According to r2SCAN+rVV10, a (102) slab of Ta5W3 [No. 123] has a surface energy γ of 3.55 J/m².
According to DFT (r2SCAN), the (111) surface of Ti6TlBi [Pm-3] has a surface energy γ of 1.67 J/m².
At the r2SCAN+rVV10 level, a (10-13) slab of Bi4MgTe7 [No. 164] shows a surface energy γ of 0.45 J/m².
According to DFT (r2SCAN), a (100) slab of ZrSi2O6 [No. 15] has a surface energy γ of 1.04 J/m².
At the r2SCAN+rVV10 level, a (100) slab of TlWSbO6 [No. 46] shows a surface energy γ of 1.21 J/m².
According to r2SCAN+rVV10, a (201) slab of Sb3Se4 [No. 12] has a surface energy γ of 0.12 J/m².
At the r2SCAN+rVV10 level, a (20-1) slab of NaTl3Te2 [No. 12] (remark: perhaps lowered by a distortion) shows a surface energy γ of 0.20 J/m².
At the DFT (r2SCAN) level, a (331) slab of VCoSb [No. 216] shows a surface energy γ of 1.39 J/m².
At the DFT (r2SCAN) level, a (110) slab of SrCaPrSbO6 [No. 2] shows a surface energy γ of 1.15 J/m².
At the DFT (r2SCAN) level, a (20-1) slab of CrTi3Te6 [No. 12] shows a surface energy γ of 0.28 J/m².
At the r2SCAN+rVV10 level, a (100) slab of Li5AsS4Br2 [No. 38] shows a surface energy γ of 0.33 J/m².
At the DFT (r2SCAN) level, a (110) slab of In2SiO5 [No. 58] shows a surface energy γ of 0.80 J/m².
According to DFT (r2SCAN), a (20-1) slab of Pt8Si2B [No. 12] (remark: perhaps lowered by a distortion) has a surface energy γ of 1.65 J/m².
At the DFT (r2SCAN) level, a (100) slab of Sc2Zr2Co2In5 [No. 10] shows a surface energy γ of 1.13 J/m².
At the DFT (r2SCAN) level, the (02-21) surface of Ca2GeO4 [P-3m1] (remark: may be polar) shows a surface energy γ of 1.19 J/m².
At the DFT (r2SCAN) level, a (11-26) slab of Li3BiS3 [No. 148] shows a surface energy γ of 0.40 J/m².
According to DFT (r2SCAN), a (011) slab of ScPdZn [No. 63] has a surface energy γ of 1.40 J/m².
According to DFT (PBEsol), the (011) surface of CaNbO3 [Pnma] has a surface energy γ of 1.42 J/m².
According to DFT (r2SCAN), the (101) surface of Y2W2O9 [P21/c] has a surface energy γ of 0.90 J/m².
At the DFT (r2SCAN) level, a (112) slab of TiTa2Mo [No. 71] shows a surface energy γ of 2.50 J/m².
According to DFT (r2SCAN), a (01-18) slab of Bi8S3 [No. 166] has a surface energy γ of 0.37 J/m².
According to DFT (r2SCAN), a (01-12) slab of ordered PbTe0.5S0.5 [No. 166] has a surface energy γ of 0.29 J/m².
According to r2SCAN+rVV10, the (101) surface of MgAl2Te4 [I-4] (remark: may be polar) has a surface energy γ of 0.52 J/m².
At the DFT (r2SCAN) level, a (20-1) slab of Cu2Ga2Te3Se [No. 5] shows a surface energy γ of 0.43 J/m².
According to r2SCAN+rVV10, the (112) surface of CaLa2Te4 [I-42d] has a surface energy γ of 0.61 J/m².
At the r2SCAN+rVV10 level, the (112) surface of ErUPt6 [P4/mmm] shows a surface energy γ of 2.02 J/m².
At the r2SCAN+rVV10 level, a (023) slab of LaY2Te4 [No. 63] shows a surface energy γ of 0.59 J/m².
According to r2SCAN+rVV10, the (112) surface of Cu3SbSe4 [I-42m] has a surface energy γ of 0.45 J/m².
At the r2SCAN+rVV10 level, a (013) slab of ZrCoP [No. 62] (nonmagnetic calculation) shows a surface energy γ of 2.42 J/m².
According to DFT (r2SCAN), a (010) slab of HfVMo [No. 74] has a surface energy γ of 2.69 J/m².
According to DFT (r2SCAN), a (20-21) slab of wurtzite lithium chloride has a surface energy γ of 0.35 J/m².
According to r2SCAN+rVV10, a (131) slab of Nb8Fe [No. 69] has a surface energy γ of 2.75 J/m².